crystal	symmetry	system	functional	remark	result
wurtzite AlN	P63mc, hexagonal	H–Ti complex (H_i–Ti_Al), total magnetic moment 0 μB for q = +2 and 1 μB for q = +1, metastable configuration at q = +2	DD-r²SCAN	one charge is never the lowest (negative U); the pair isn't bound at some charges; such values missed their lab check	vertical emission energy for radiative capture of an electron by the defect in charge state +2 2.80 eV; vertical photoionization energy for electron emission from charge state +1 4.73 eV; photon energy of vertical emission on hole capture at charge +1, if radiative 1.92 eV; vertical optical ionization energy, hole to the valence band, initial charge state +2 3.85 eV
monoclinic HfO2	P21/c, monoclinic	Ta–N complex (Ta_Hf–N_O), 4-fold Hf-coordinated O site, mean distance 2.20 Å, total magnetic moment 1 μB for q = -1 and 2 μB for q = -2	r2SCAN	the pair isn't bound at some charges; one charge would lose its carrier to a band; the host also self-traps holes; such energies were too low in their lab check	photon energy of vertical emission on hole capture at charge -2, if radiative 4.01 eV
β-N4Si3	P63/m, hexagonal	O–B complex (O_N–B_Si), N site with 3 Si ligands, mean bond length 1.74 Å, net spin moment 1 μB when the charge is -1 and 0 μB when it is -2, metastable geometry at charge -1	DD-r²SCAN	one charge is never the lowest (negative U); the pair isn't bound at some charges; such values missed their lab check	vertical emission energy for radiative capture of an electron by the defect in charge state -1 0.37 eV; vertical photoionization energy for electron emission from charge state -2 3.98 eV; photon energy of vertical emission on hole capture at charge -2, if radiative 2.97 eV; vertical optical ionization energy, hole to the valence band, initial charge state -1 6.58 eV
HfZrO4	Pc	interstitial N, net spin 0 μB at charge -1 and 1 μB at charge -2	DD-r²SCAN	one charge is never the lowest (negative U); the host also self-traps holes; such values missed their lab check	photon energy of vertical emission on hole capture at charge -2, if radiative 1.42 eV
A-La2O3	-	Fe incorporated on the La sublattice, net magnetization 6 μB (q = +1), 5 μB (q = 0)	r2SCAN	the spin is unsure; such energies were too low in their lab check	vertical emission energy for radiative capture of an electron by the defect in charge state +1 3.29 eV
diamond cubic Si	-	Si–Ge complex (Si_i–Ge_Si), total magnetic moment 1 μB for q = +1 and 0 μB for q = 0, metastable configuration at q = +1	HSE06	it has rearranged away from the named sites; one charge is never the lowest (negative U); such energies were too low in their lab check	vertical emission energy for radiative capture of an electron by the defect in charge state +1 0.50 eV; vertical photoionization energy for electron emission from charge state 0 1.09 eV; vertical optical ionization energy, hole to the valence band, initial charge state +1 0.64 eV
sinoite (N2OSi2)	-	vanadium incorporated on the Si sublattice, net magnetization 1 μB (q = 0), 2 μB (q = -1)	r2SCAN	such energies were too low in their lab check	vertical emission energy for radiative capture of an electron by the defect in charge state 0 1.83 eV; vertical photoionization energy for electron emission from charge state -1 3.56 eV; photon energy of vertical emission on hole capture at charge -1, if radiative 2.07 eV; vertical optical ionization energy, hole to the valence band, initial charge state 0 3.80 eV
C	Fd-3m	Be on C's site next to O on C's site, net spin 1 μB at charge +1 and 0 μB at charge 0	r2SCAN	such energies were too low in their lab check	vertical emission energy for radiative capture of an electron by the defect in charge state +1 4.02 eV; vertical optical ionization energy, hole to the valence band, initial charge state +1 0.34 eV
Cu2O	Pn-3m	Mg on Cu's site, net spin 0 μB at charge +1 and 1 μB at charge 0	DD-r²SCAN	it has rearranged away from the named sites; such values missed their lab check	vertical emission energy for radiative capture of an electron by the defect in charge state +1 0.52 eV; vertical photoionization energy for electron emission from charge state 0 0.80 eV; photon energy of vertical emission on hole capture at charge 0, if radiative 1.34 eV; vertical optical ionization energy, hole to the valence band, initial charge state +1 1.63 eV
anatase O2Ti	-	Sc incorporated on the Ti sublattice, net magnetization 0 μB (q = +1), 1 μB (q = 0)	HSE06	the same atoms are lower as another defect; the spin is unsure; may be a broken-symmetry spin state; such energies were too low in their lab check	vertical emission energy for radiative capture of an electron by the defect in charge state +1 1.52 eV
cubic GaP	-	Si incorporated on the P sublattice, net magnetization 1 μB (q = 0), 0 μB (q = -1)	HISS	such values missed their lab check	vertical emission energy for radiative capture of an electron by the defect in charge state 0 1.96 eV; vertical optical ionization energy, hole to the valence band, initial charge state 0 0.58 eV
cubic O3Y2	-	interstitial H, net magnetization 0 μB (q = +1), 1 μB (q = 0)	DD-r²SCAN	one charge is never the lowest (negative U); the host also self-traps holes; such values missed their lab check	photon energy of vertical emission on hole capture at charge 0, if radiative 4.39 eV